Calculated properties

## quartz (silica) [No. 154], Ge_{Si}–Na_{i} pair, spin magnetic moments of 0 and 1 μB in charge states +1 and 0, respectively, metastable in charge state 0
HISS results
remark: one charge is never the lowest (negative U); the carrier changes its orbital on the way; from an extrapolated curve; such barriers missed their lab check, and real ones can be far lower
height of the crossing point above the initial-state minimum in the configuration coordinate diagram, electron capture at q = +1: 0.08 eV
Marcus activation energy for electron capture by the defect in charge state +1: 0.07 eV
activation barrier for capture of a hole at charge 0, Marcus model: 1.51 eV